Simulation summary

Calculations on CoCu (space group No. 123) with DFT (PBE) (remark: doubtful: the cell and its end members may not have kept one structure) yield a ΔE_mix vs. Fm-3m Cu and Fm-3m Co of 163.9 meV/atom.